Simulation summary

vacancy of Se in free-standing monolayer PdSe2 (pentagonal)
functional: HSE06 hybrid DFT
q at E_F = E_VBM + E_g/2: 0.00 e
most positive stable charge state: 0.00 e
minimum stable charge state: -1 e

Si(100)-(2×1) passivated with one H per dimer atom, in which 6.8 H/nm² have been swapped for F, removal of one surface atom as SiF2(g), cell area 1.18 nm²
functional: RPBE//r²SCAN+rVV10
remark: not checked against measurements; an upper bound
lowest removal energy found among the sites, with any ligands supplied by the surface: 3.71 eV

dissociative ionization of gaseous Zr(NH2)2 to Zr(NH2)⁺ + NH2 + 2e⁻ by electron impact
functional: B2GP-PLYP-D3(BJ)//ωB97X-D3(BJ)
remark: not checked against measurements; a ground state's spin is unsure
thermodynamic threshold (T = 0 K): 10.27 eV

4-atom Ti cluster on the Ir(111) surface, most stable 3D or vertical isomer
functional: r²SCAN+rVV10
min. d(Ti–Ti), intracluster: 2.76 Å
shortest distance to a surface Ir atom: 2.43 Å
sum of the Bader charges of the cluster atoms: 3.17 e
cluster-projected net spin moment, Hirshfeld scheme: 4.4 μ_B
metal–support adhesion energy of the whole cluster, with the free cluster held in its adsorbed shape (positive if bound): 15.06 eV

CuAl2 (I4/mcm), Cl_i migration, highest-lying saddle configuration for diffusion in 3D, chlorine neighboured by 2 Al and 2 Cu, host aluminum dislodged from lattice sites
functional: r2SCAN meta-GGA
Cl Bader charge: -1.10 e
V_Bader(Cl): 17.8 Å3

4H-SiC, Mo-for-Si substitution, 4H polytype, charge +2, on the Si site with 4 C at 1.89 to 1.90 Å, atom: Mo with 4 C at 1.94 to 1.96 Å, part of the defect
functional: r²SCAN ΔSCF
remark: such values missed their lab check, which had only other elements; less sure, as charge may have moved towards the hole
Mo 3d core-level binding energy shift relative to interstitial Mo in charge state 0: 4.42 eV
core-hole screening contribution to the Mo 3d binding-energy shift with respect to the molybdenum interstitial with charge 0: -0.37 eV

P(OMe)3 adsorbed on α-cristobalite SiO2(101) with 4.9 single silanols per nm², coverage 0.61 per nm², intact
functional: RPBE-D3//r²SCAN+rVV10
remark: the same calculation in r2SCAN+rVV10 missed its lab check
adsorption energy, negative when adsorption is favourable: -0.74 eV

hexane adsorbed on bare Cu(111), coverage 0.67 per nm², intact
functional: vdW-DF2
remark: the same calculation in r2SCAN+rVV10 missed its lab check
adsorption energy, negative when adsorption is favourable: -0.51 eV

CH3CC on Ru(0001) with 9.8 preadsorbed O atoms per nm², A = 1.02 nm²
functional: rev-vdW-DF2
net QTAIM charge on the adsorbate: -0.40 e
ΔΦ_ads: -0.68 eV
highest harmonic vibrational frequency of the adsorbate: 3040 1/cm

gas-phase reaction Al(CH3CH(CH3)O)Cl2 → AlHCl2 + CH3C(CH3)O
functional: PBE0-D3(BJ)
remark: not checked against measurements
enthalpy of reaction at 298 K: 177.7 kJ/mol
ΔS_rxn (298 K, 1 bar): 177 J/(mol K)

bare (100) face of TiN, inhibitor layer of benzenethiol (bound by PhSH → C6H5S* + ½ H2), supercell area of 1.78 nm²
functional: rev-vdW-DF2//r²SCAN+rVV10
remark: r2SCAN+rVV10 missed its lab check on layers' densities and losses
saturation coverage, until sites run out or further molecules gain over 1.1 eV less than the first: 3.4 molecules per nm²

amorphous Si3N4 with 4.3 NH2 and 4.3 NH per nm², reaction N-H* + SiMe2(tBu)(NMe2) → N-SiMe2(tBu)* + HNMe2 (SiMe2(tBu)(NMe2) = (tert-butyl)(dimethylamino)dimethylsilane), 1.16 nm² cell, gas at 10 Pa
functional: transition-state theory on rev-vdW-DF2//r²SCAN+rVV10
remark: this method missed its lab check on sticking probabilities; its edge-sharing tetrahedra may be unusually reactive; one patch of a glass that a learned potential made; the slab has a lower form
E_a(from adsorbed state, 250 °C) in the Arrhenius rate law: 1.52 eV
log10 of the surface reaction rate constant relative to the adsorbed state, k in s⁻¹, T = 250 °C: -3.5
base-10 logarithm of the reverse rate coefficient in s⁻¹ at 250 °C: -4.7
base-10 logarithm of the reactive sticking coefficient, 250 °C: -17.0

free-standing (211) slab of antipolar orthorhombic (Pbca) HfO2 with 5 cation layers, Miller indices referred to a 10.0 × 5.2 × 5.0 Å cell, under +1.5% biaxial strain, clean surfaces
functional: r²SCAN+rVV10
remark: not checked against measurements
⟨q_Bader⟩ of cations in cation layer 1 (surface layer = 1, average of both faces): 2.64 e
⟨q_Bader⟩ of cations in cation layer 2 (surface layer = 1, average of both faces): 2.67 e
⟨q_Bader⟩ of cations in cation layer 3 (surface layer = 1, average of both faces): 2.67 e

free pair of neutral titanium and manganese atoms, ΔE = E_pair − ΣE_atom, lowest electronic state identified
functional: scalar-relativistic ωB97M-V
remark: not checked against measurements
interatomic potential at 0.5 Å: 1028.6 eV
interatomic potential at 0.6 Å: 528.9 eV
interatomic potential at 0.7 Å: 280.1 eV
interatomic potential at 0.8 Å: 154.5 eV
interatomic potential at 0.9 Å: 88.23 eV
interatomic potential at 1 Å: 50.92 eV

amorphous In-Ga-Zn-O (In:Ga:Zn = 1:4:1), Ga atom (bonded to 4 O; 2.93 Å from the defect) at an O vacancy holding two H (charge 0; as two H on metals; the missing O was bonded to 1 In and 2 Ga; nearest metals Ga at 2.1 Å, Ga at 2.4 Å, In at 2.5 Å, Ga at 2.9 Å and Ga at 3.3 Å)
functional: HSE06 on r²SCAN geometries
remark: such values missed their lab check; a learned potential made the glass
⁷¹Ga quadrupolar coupling constant C_Q: -11.8 MHz

reaction Al(N(CH3)2)3* + Ti(N(CH3)2)2Cl2* → Al(N(CH3)2)3Cl* + Ti(N(CH3)2)2Cl* on Al-terminated Al3Ti(110)
functional: harmonic transition-state theory on r²SCAN+rVV10//rev-vdW-DF2
remark: the same calculation in rev-vdW-DF2 missed its lab check on barriers; close to its periodic image, so may depend on the cell's size; a much lower path may exist
log10(k_f/s⁻¹) at 200 °C, per site at unit coverages: -2.4
log10(k_f/s⁻¹) at 300 °C, per site at unit coverages: 0.5
log10(k_f/s⁻¹) at 400 °C, per site at unit coverages: 2.5
log10 of the reverse reaction rate per site in s⁻¹ at unit coverages and 300 °C: 3.1

surface step TiCl(ads) → Ti(ads) + Cl(ads) on C54-phase TiSi2(111) with Si termination
functional: r²SCAN+rVV10//rev-vdW-DF2
remark: this method puts whole depositions too far uphill
ΔE_r (each adsorbed species calculated separately): 1.09 eV

dissociative electron ionisation of an isolated WS molecule into W⁺, neutral S and 2 outgoing electrons
functional: CCSD(T)//ωB97X-D3(BJ)
remark: not checked against measurements; a large triples correction; a ground state's spin is unsure
thermodynamic threshold (T = 0 K): 12.78 eV

peroxo defect of charge +2 arising from hole self-trapping in noncrystalline Ga-Zn oxide (Ga:Zn molar ratio 5:1), within a few Å of an O site at E_V, initially d(O–Ga) = 1.88, 1.91 Å and d(O–Zn) = 1.92 Å, E_F = E_C, vs. defect-free film
functional: HISS
remark: a learned potential made the glass; not checked against measurements, and a related check on crystals missed; one site in one model
formation energy in charge state +2: 6.11 eV

the reaction PtF4* → PtF3* + F* on Si-terminated PtSi(011) (axes b < a < c)
functional: optB88-vdW//rev-vdW-DF2
remark: this method puts whole depositions too far uphill
ΔE_r (each adsorbed species calculated separately): -1.54 eV

amorphous In-Ga-Zn oxide (In:Ga:Zn = 1:1:4), Zn atom (bonded to 4 O; 2.64 Å from the defect) at an O vacancy holding two H (charge +2; as one H on metal and a hydroxyl; the missing O was bonded to 4 Zn; nearest metals Zn at 2.0 Å, Zn at 2.3 Å, Zn at 2.3 Å, Zn at 2.3 Å and Zn at 3.5 Å)
functional: HSE06 on r²SCAN geometries
remark: such values missed their lab check; a learned potential made the glass
⁶⁷Zn NQCC (C_Q): 25.6 MHz

adsorbate-free Mo (110) facet, C atom (in CH3; bonded to 3 H, and to 3 Mo of the surface) of the adsorbed product of the step InMe3 → InMe2* + Me*, surface coverage 0.89 nm⁻²
functional: RPBE ΔSCF on r²SCAN+rVV10 geometries
remark: not checked against measurements; the product may have lower forms
C 1s XPS chemical shift vs. gas-phase In(CH3)3 (C bonded to 3 H and In) after adding the surface's pre-adsorption work function: -0.64 eV

wurtzite Al0.75Sc0.25N(0001) film sandwiched between two Cu(111) electrodes under short-circuit boundary conditions, 8 cation planes thick, ordered alloy with zigzag chains of the rarer cation, fcc Cu strained to fit the film, abrupt single-domain model, at the interface that the polarization points away from
functional: r²SCAN+rVV10
remark: not checked against measurements
interfacial Sc–Cu contact density (Sc in the film, Cu in the electrode): 11.1 per nm²
minimum distance between Sc in the film and Cu in the electrode: 2.75 Å
average length of interfacial contacts between Sc atoms of the film and Cu atoms of the electrode: 3.03 Å

amorphous In-Ga-O with In:Ga = 1:2, H atom (neighbours Ga at 2.11 Å (which has 4 O); nearest O at 2.28 and 2.28 Å) with the most spin in its sphere at interstitial H (charge 0; as H on metal; nearest metals Ga at 2.1 Å, Ga at 2.5 Å, In at 2.5 Å, Ga at 2.6 Å and Ga at 3.1 Å)
functional: LAK on r²SCAN geometries
remark: a learned potential made the glass; this form is never the stable one in HSE06
A_iso(¹H): 1259 MHz
¹H HFCC (smallest-magnitude principal component): 1252 MHz
middle eigenvalue of the ¹H hyperfine matrix (ordered by magnitude): 1261 MHz
A_max(¹H) (hyperfine principal value of largest magnitude): 1262 MHz